[binary-encounter-Bethe (BEB) theory on G0W0 levels//ωB97X-D3(BJ)] gaseous Ta(SH)4, name: tetrakis(sulfanyl)tantalum (remark: not checked against measurements): total electron-impact ionization cross section at 8 eV = 0.0875 Å², total electron-impact ionization cross section at 10 eV = 0.430 Å², total electron-impact ionization cross section at 12 eV = 2.02 Å², total electron-impact ionization cross section at 15 eV = 5.73 Å², total electron-impact ionization cross section at 20 eV = 11.4 Å², total electron-impact ionization cross section at 30 eV = 18.2 Å²
[binary-encounter-Bethe (BEB) theory on G0W0 levels//ωB97X-D3(BJ)] gaseous Ta(NMe2)2, name: bis(dimethylamido)tantalum (remark: not checked against measurements): total electron-impact ionization cross section at 8 eV = 1.61 Å², total electron-impact ionization cross section at 10 eV = 3.32 Å², total electron-impact ionization cross section at 12 eV = 5.04 Å², total electron-impact ionization cross section at 15 eV = 7.75 Å², total electron-impact ionization cross section at 20 eV = 12.9 Å², total electron-impact ionization cross section at 30 eV = 19.6 Å²
[binary-encounter-Bethe (BEB) theory on G0W0 levels//ωB97X-D3(BJ)] gaseous Ir(C4H6), name: (butadiene)iridium (remark: not checked against measurements): total electron-impact ionization cross section at 8 eV = 0.424 Å², total electron-impact ionization cross section at 10 eV = 1.72 Å², total electron-impact ionization cross section at 12 eV = 3.27 Å², total electron-impact ionization cross section at 15 eV = 5.78 Å², total electron-impact ionization cross section at 20 eV = 9.81 Å², total electron-impact ionization cross section at 30 eV = 15.1 Å²
[binary-encounter-Bethe (BEB) theory on G0W0 levels//ωB97X-D3(BJ)] gaseous MoCpF, name: (cyclopentadienyl)fluoromolybdenum (remark: not checked against measurements): total electron-impact ionization cross section at 8 eV = 0.392 Å², total electron-impact ionization cross section at 10 eV = 1.30 Å², total electron-impact ionization cross section at 12 eV = 2.57 Å², total electron-impact ionization cross section at 15 eV = 4.58 Å², total electron-impact ionization cross section at 20 eV = 8.43 Å², total electron-impact ionization cross section at 30 eV = 13.9 Å²
[binary-encounter-Bethe (BEB) theory on G0W0 levels//ωB97X-D3(BJ)] gaseous HfCp2Br, name: bromobis(cyclopentadienyl)hafnium (remark: not checked against measurements): total electron-impact ionization cross section at 8 eV = 0.549 Å², total electron-impact ionization cross section at 10 eV = 1.58 Å², total electron-impact ionization cross section at 12 eV = 4.14 Å², total electron-impact ionization cross section at 15 eV = 8.49 Å², total electron-impact ionization cross section at 20 eV = 15.8 Å², total electron-impact ionization cross section at 30 eV = 25.8 Å²
[binary-encounter-Bethe (BEB) theory on G0W0 levels//ωB97X-D3(BJ)] gaseous RhCp(CO)(thf), name: carbonyl(cyclopentadienyl)(tetrahydrofuran)rhodium (remark: not checked against measurements): total electron-impact ionization cross section at 8 eV = 0.644 Å², total electron-impact ionization cross section at 10 eV = 2.14 Å², total electron-impact ionization cross section at 12 eV = 3.93 Å², total electron-impact ionization cross section at 15 eV = 7.60 Å², total electron-impact ionization cross section at 20 eV = 14.9 Å², total electron-impact ionization cross section at 30 eV = 25.6 Å²
[binary-encounter-Bethe (BEB) theory on G0W0 levels//ωB97X-D3(BJ)] gaseous In(allyl), name: (allyl)indium (remark: not checked against measurements; a structure keeps a stray imaginary mode): total electron-impact ionization cross section at 8 eV = 0.142 Å², total electron-impact ionization cross section at 10 eV = 0.977 Å², total electron-impact ionization cross section at 12 eV = 1.92 Å², total electron-impact ionization cross section at 15 eV = 3.59 Å², total electron-impact ionization cross section at 20 eV = 6.36 Å², total electron-impact ionization cross section at 30 eV = 10.1 Å²
[binary-encounter-Bethe (BEB) theory on Hartree-Fock orbitals with an ωB97M-V threshold] gaseous RhCp(C2Me2), name: (2-butyne)(cyclopentadienyl)rhodium (remark: not checked against measurements): total electron-impact ionization cross section at 8 eV = 0.0596 Å², total electron-impact ionization cross section at 10 eV = 1.06 Å², total electron-impact ionization cross section at 12 eV = 2.46 Å²